DFT results

Task: estimate the PBEsol on r2SCAN geometries result for Os diffusion by exchange with a vacancy in elemental ruthenium (P63/mmc) (Ru-site substitutional–vacancy pair, vacancy also on the Ru site) (remark: not checked against measurements).
Answer: migration barrier (in all three dimensions) 2.76 eV, top of the highest hop in which the guest moves (above the lowest guest-vacancy pair) 2.76 eV and solute-vacancy binding energy (positive if they attract) 0.02 eV

Task: estimate the RPBE on r2SCAN geometries result for Mn diffusion by exchange with a vacancy in Ru2Al3 (I4/mmm) (Ru-site substitutional–vacancy pair, vacancy also on the Ru site) (remark: not checked against measurements; an upper bound; activation energies built on it missed their lab check).
Answer: migration barrier (within the (001) plane) 3.00 eV, upper bound on the migration barrier (in all three dimensions) 5.83 eV and top of the highest hop in which the guest moves (above the lowest guest-vacancy pair) 2.30 eV

Q: What does r²SCAN give for diffusion of the interstitial C along the coincidence interface of RuAl(110) with Ta-terminated WC-type TaN(0001) (matched at 6:10 surface cells, rotated by 24.7°, TaN strained by 1.6% and -0.5%) (remark: this method missed its lab check; an idealized interface)?
A: The migration barrier (along [001]) is 1.87 eV, the migration barrier (along [1-10]) is 1.87 eV, the migration barrier in the easiest direction minus the bulk's is 0.15 eV and the migration barrier in the easiest direction minus the bulk's, plus the segregation energy is -1.11 eV.

Q: What does r²SCAN give for diffusion of the Ni self-interstitial along the coincidence interface of NiAl(110) with N-terminated wurtzite AlN(000-1) (surface cell ratio 8:11, misorientation 12.4°, ε1 = 3.7% and ε2 = -2.7% in AlN) (remark: this method missed its lab check; an idealized interface; may depend on the cell's width)?
A: The migration barrier (along [1-10]) is 1.37 eV.

Task: estimate the GGA-PBEsol result for diffusion of the Si vacancy along the coincidence interface of Si-terminated NiSi2(111) with O-terminated α-quartz SiO2(0001) (surface cell ratio 7:4, misorientation 19.1°, ε1 = 2.4% and ε2 = 2.4% in SiO2) (remark: the same calculation in r2SCAN missed its lab check; an idealized interface).
Answer: migration barrier (along [-101]) 1.48 eV, migration barrier (along [1-21]) 1.48 eV, migration barrier in the easiest direction minus the bulk's 0.23 eV and migration barrier in the easiest direction minus the bulk's, plus the segregation energy 0.37 eV

Task: estimate the PBEsol on r2SCAN geometries result for Mn diffusion by exchange with a vacancy in Mo3Al (Pm-3n) (Mo-site substitutional–vacancy pair, vacancy also on the Mo site) (remark: not checked against measurements; an upper bound; activation energies built on it missed their lab check).
Answer: migration barrier (along [010]) 2.95 eV, upper bound on the migration barrier (in all three dimensions) 2.95 eV and top of the highest hop in which the guest moves (above the lowest guest-vacancy pair) 2.48 eV

Q: What does PBEsol on r2SCAN geometries give for Ga migration by the vacancy mechanism in TiB2 (P6/mmm) (on Ti's site, paired with a vacancy of Ti) (remark: not checked against measurements; an upper bound; activation energies built on it missed their lab check)?
A: The migration barrier (within the (001) plane) is 5.33 eV, the upper bound on the migration barrier (in all three dimensions) is 8.89 eV and the top of the highest hop in which the guest moves (above the lowest guest-vacancy pair) is 0.41 eV.

Q: What does RPBE on r2SCAN geometries give for Fe diffusion by exchange with a vacancy in RuTi (Pm-3m) (Ru-site substitutional–vacancy pair, vacancy also on the Ru site) (remark: not checked against measurements; an upper bound; activation energies built on it missed their lab check)?
A: The migration barrier (in all three dimensions) is 3.94 eV and the top of the highest hop in which the guest moves (above the lowest guest-vacancy pair) is 3.20 eV.

Q: What does PBEsol on r2SCAN geometries give for interstitial Cd (Cd(i)) diffusion in TiTaN2 (I41/amd) (ordered alloy) (remark: not checked against measurements)?
A: The migration barrier (along [100]) is 1.11 eV, the migration barrier (in all three dimensions) is 1.40 eV, the solution energy at the highest saddle (against bulk Cd) is 13.71 eV, the energy of the true interstitial above the lowest form, where it takes a host atom's site is 0.13 eV and the migration barrier as a true interstitial, never resting on a host atom's site is 1.27 eV.

Q: What does RPBE on r2SCAN geometries give for Cr migration by the interstitial mechanism in NbC (Fm-3m) (remark: not checked against measurements; the ideal crystal is unstable in this method)?
A: The migration barrier (in all three dimensions) is 1.26 eV and the solution energy at the highest saddle (against bulk Cr) is 6.94 eV.

Task: estimate the r²SCAN result for atomic Si adsorbed on the Si/W-terminated surface of (103)-oriented C11b WSi2 (ideal bulk termination) (remark: this method missed its lab check on pure metals' adatoms; this ideal face wouldn't be stable in equilibrium).
Answer: migration barrier (along [010]) 0.37 eV, migration barrier counted from the lowest metastable state on its path (along [010]) 0.10 eV, migration barrier (across [010]) 0.89 eV and migration barrier counted from the lowest metastable state on its path (across [010]) 0.84 eV

Q: What does GGA-PBEsol give for diffusion of the pair of substitutional Co and a vacancy on Ni sites along the (110) twin boundary in MnP-type NiSi (remark: not checked against measurements)?
A: The migration barrier (along [001]) is 2.23 eV, the migration barrier (along [1-10]) is 2.23 eV, the migration barrier in the easiest direction minus the bulk's is -0.45 eV and the migration barrier in the easiest direction minus the bulk's, plus the segregation energy is -0.84 eV.

Q: What does r²SCAN give for Ir diffusion by exchange with a vacancy in vanadium aluminium carbide (P63/mmc) (Al-site substitutional–vacancy pair, vacancy also on the Al site) (remark: not checked against measurements; activation energies built on it missed their lab check)?
A: The migration barrier (within the (001) plane) is 1.21 eV and the top of the highest hop in which the guest moves (above the lowest guest-vacancy pair) is 1.21 eV.

Q: What does optB86b-vdW on r2SCAN geometries give for interstitial Os (Os(i)) diffusion in titanium(III) nitride (Fm-3m) (remark: not checked against measurements)?
A: The migration barrier (in all three dimensions) is 0.89 eV and the solution energy at the highest saddle (against bulk Os) is 11.72 eV.

Task: estimate the RPBE on r2SCAN geometries result for Ag migration by the vacancy mechanism in Ni2Al3 (P-3m1) (on Ni's site, paired with a vacancy of Ni) (remark: not checked against measurements; the whole cell distorts, so it may depend on the cell's size; an upper bound; activation energies built on it missed their lab check).
Answer: migration barrier (along [001]) 2.52 eV, upper bound on the migration barrier (in all three dimensions) 2.65 eV and top of the highest hop in which the guest moves (above the lowest guest-vacancy pair) 1.96 eV

Q: What does r²SCAN give for diffusion of the pair of substitutional Si and a vacancy on Ru sites along the Σ5 (210)[001] symmetric tilt grain boundary in CsCl-type RuAl (remark: not checked against measurements; a path might leave an antisite behind)?
A: The migration barrier (along [1-20]) is 5.62 eV, the migration barrier in the easiest direction minus the bulk's is -0.32 eV and the migration barrier in the easiest direction minus the bulk's, plus the segregation energy is -3.18 eV.